r2SCAN+U and HSE06 run on NdVO3 (space group P-1, #2) finished: highest polar longitudinal frequency = 706 cm-1
r²SCAN run on La5InS8 (space group I-4) finished: highest polar longitudinal frequency = 296 cm-1
r²SCAN run on neodymium oxyhydride (space group P4/nmm, #129) finished: highest polar longitudinal frequency = 1126 cm-1
r²SCAN run on monoclinic LiYO2 (space group P2_1/c, #14) finished: highest polar longitudinal frequency = 713 cm-1
r2SCAN and r2SCAN+rVV10 run on Cs2SnSe3 (space group C2/m, #12) finished: highest polar longitudinal frequency = 283 cm-1
r²SCAN run on magnesium tungsten oxide (space group P2/c, #13) finished: highest polar longitudinal frequency = 929 cm-1
r²SCAN run on Tl2TiGe3O9 (space group P6_3/m, #176) finished: highest polar longitudinal frequency = 892 cm-1
r2SCAN+U and HSE06 run on cobalt orthovanadate (space group Cmc2_1, #36) finished: highest polar longitudinal frequency = 924 cm-1
r2SCAN+U and PBEsol+U run on BaNi3FeO8 (space group C2/m, #12) finished: highest polar longitudinal frequency = 654 cm-1
r²SCAN run on Ba2BN2F (space group Pnma, #62) finished: highest polar longitudinal frequency = 1737 cm-1
r²SCAN run on Sr2ZrO4 (space group Pbam) finished: highest polar longitudinal frequency = 629 cm-1
r2SCAN and HSE06 run on Ca2LaRuO6 (space group Pc, #7) finished: highest polar longitudinal frequency = 710 cm-1